First-principles data

According to DFT-HSE06, a neutral W monovacancy in WPt<sub>6</sub>Zn (space group #123) (32-atom cell) has a density of states within about 0.4 eV of the Fermi level of 0.454 states/eV per atom.
According to PET-MAD-S 1.6+D3(BJ) (machine-learned potential), neutral Ge on the Ag site in AgCuHgGeTe<sub>4</sub> (space group #82) (32-atom cell, from the pure elements) has a formation energy of 1.13 eV.
At the DFT-HSE06 level, AgNbSe3(100) surface (space group No. 63) (5.2 Å thin film) shows a work function of 5.66 eV.
According to DFT-HSE06, Pb replacing Ga (site 2 of 4) in In<sub>2</sub>Ga<sub>4</sub>P<sub>5</sub>As (space group #156) (1 in 16) (remark: doubtful: it includes the strain energy of another functional's geometry) has a substitution energy of 2.19 eV.